Simulation summary

Compound	Symmetry	Case	Method	Remark	Result
Al3ScC3	P6_3/mmc, #194	+1% uniaxial deformation along [0001], cell otherwise fixed	r2SCAN	-	min. optical phonon freq. at Γ (imag. as negative) 62.92 cm-1
HfCl4	P2/c	-2% uniaxial strain along [001]	optB88-vdW	-	calculated E_gap 3.97 eV
MgCoO2	Pmmm	-	LDA	-	formation energy -1.89 eV per atom
GeSi2N4	R3m, #160	at p = 10 GPa	HSE06@PBE	-	calculated E_gap 4.13 eV
chalcopyrite MgSiP2	I-42d, #122	-1.6% [001] uniaxial strain	PBEsol	-	directionally averaged hole effective mass (harmonic mean) 0.336 m_0; total energy per atom referenced to zero strain 0.494 meV/atom; uniaxial stress (+ tensile, − compressive) -0.454 GPa
ordered W0.5Mo0.5S2	P-6m2, #187	(0001) plane strained biaxially by -2%	PBE+D3(BJ)	without LO-TO splitting	top zone-centre optical mode 475 cm-1
SnLuPBr	R3m, #160	+0.75% [0001] uniaxial strain	rVV10	-	D(E) averaged from about 0.2 eV below to about 0.2 eV above EF 0.603 states/eV per atom; average vF 2.368 10⁵ m/s; total energy per atom referenced to zero strain 0.162 meV/atom; uniaxial stress (+ tensile, − compressive) 0.237 GPa
ordered W0.75Mo0.25Se2	P-6m2, #187	+1.5% uniaxial deformation along [1-100], cell otherwise fixed	rev-vdW-DF2	-	total energy per atom referenced to zero strain 2.580 meV/atom; uniaxial stress (+ tensile, − compressive) 2.713 GPa